Compound; Space group; Functional; Mixing energy relative to BeCdSn2As4 and BeCdPb2As4 in the I-4 structure [meV atom⁻¹]
monoclinic PbSnCdBeAs4; C2; r²SCAN; 7.403